Formula  Space group  Case  Functional  Remark  Result
La3Cu2Zn  P4/mmm  (1 1 0) surface plane, 5.1 Å thick layer  HSE06  doubtful  DOS near E_F (about ±0.2 eV) 0.902 states/eV per atom
Pt2AgCu4  R3m  (11-20) surface plane, 4.0 Å thick layer  r²SCAN+D3(BJ)  -  DOS near E_F (about ±0.2 eV) 0.666 states/eV per atom
Ca3Y  P4/nmm  -  PBEsol  -  DOS near E_F (about ±0.2 eV) 1.350 states/eV per atom
Fe2Pd8Ag  -  (100) thin film, film thickness ~13 Å, plane indexed on the ordered lattice, Ru replacing the outermost Fe atoms  PBEsol  -  DOS near E_F (about ±0.2 eV) 0.937 states/eV per atom; spin polarisation near the Fermi level -26.48 %; largest local spin magnetic moment μ_spin 3.267 μB
Cu5Si  P-62m  (10-10) surface plane, 15.2 Å thick layer  vdW-DF3-opt2  -  DOS near E_F (about ±0.2 eV) 0.354 states/eV per atom
Co2NiAl5  I4mm  (1 0 0) surface plane, 5.9 Å thick layer  HSE12  -  DOS near E_F (about ±0.2 eV) 0.353 states/eV per atom
AgMnSe2  P-3m1  -  PBEsol  -  DOS near E_F (about ±0.2 eV) 0.431 states/eV per atom; avg. Fermi velocity v_F 3.680 10⁵ m/s; spin polarisation near the Fermi level 58.84 %; largest local spin magnetic moment μ_spin 3.798 μB
Ti3TaCoAl5  P4mm  (110) surface, 4.0 Å film  r²SCAN+rVV10  -  DOS near E_F (about ±0.2 eV) 0.408 states/eV per atom; spin polarisation near the Fermi level -14.40 %; largest local spin magnetic moment μ_spin 1.318 μB
Ti2CoGa  P4/mmm  -  PBEsol  -  DOS near E_F (about ±0.2 eV) 1.150 states/eV per atom; avg. Fermi velocity v_F 1.971 10⁵ m/s; polycrystalline shear modulus in the Voigt-Reuss-Hill approximation 52.40 GPa; E_VRH 140.9 GPa; elastic tensor component C11 230.5 GPa; elastic tensor component C12 103.0 GPa
NbPtGe  P2_1/m  (0 1 0) surface plane, 7.8 Å thick layer  r2SCAN  -  DOS near E_F (about ±0.2 eV) 0.528 states/eV per atom
Pd7Ag6  R-3m  (10-11) surface plane, 8.8 Å thick layer  HSE12s  -  DOS near E_F (about ±0.2 eV) 0.384 states/eV per atom
SrMgLaIn  P4mm  (1 1 0) surface plane, 5.6 Å thick layer  HSE06  -  DOS near E_F (about ±0.2 eV) 0.814 states/eV per atom
PtAg3  I4/mmm  (100) surface, 4.0 Å film  WC  -  DOS near E_F (about ±0.2 eV) 0.436 states/eV per atom
ordered LaIn0.5Ga0.5  Fm-3m  (1 1 0) surface plane, 13.5 Å thick layer  r2SCAN  -  DOS near E_F (about ±0.2 eV) 0.699 states/eV per atom
NdFe2Si2  I4/mmm  -  PBEsol  -  DOS near E_F (about ±0.2 eV) 1.879 states/eV per atom; spin polarisation near the Fermi level 70.28 %; largest local spin magnetic moment μ_spin 3.074 μB
YPtNi  P-62m  (10-10) surface, 5.9 Å film  r2SCAN  -  DOS near E_F (about ±0.2 eV) 0.870 states/eV per atom